Simulation summary

Q: What does rev-vdW-DF2 give for Ta3W2C5 (space group Immm)?
A: The calculated band gap is 0.0 eV.

Q: What does GGA-PBEsol give for Ni on the Fe site (NiFe) in cubic Ti<sub>2</sub>FeIr (space group Fm-3m, #225) (1 in 8)?
A: The substitution energy is 0.2 eV.

Task: estimate the PET-MAD-S 1.6 (machine-learned potential) result for hexagonal FrLuS<sub>2</sub> (space group P6<sub>3</sub>/mmc, #194).
Answer: bulk modulus 44 GPa

Q: What does r²SCAN give for Rh3Ga2S2 (space group R-3m)?
A: The volume is 16 Å³/atom.

Q: What does HSE give for the (100) surface of tetragonal Rb<sub>2</sub>CaCl<sub>2</sub>I<sub>2</sub> (space group I4/mmm, #139) (8.0 Å film)?
A: The electron affinity is 1.5 eV.

Q: What does GGA-PBEsol give for tetragonal Nb<sub>4</sub>Pt<sub>5</sub> (space group I4/mmm, #139)?
A: The density of states within about 0.4 eV of the Fermi level is 0.927 states/eV per atom.

Task: estimate the r²SCAN result for the (110) surface of tetragonal HfS (space group I4<sub>1</sub>md, #109) (13.1 Å film).
Answer: electron affinity 2.8 eV

Q: What does OFR2 give for Sr on the Ca site (SrCa) in cubic CaMgAl<sub>4</sub> (space group F-43m, #216) (1 in 8)?
A: The substitution energy is 0.3 eV.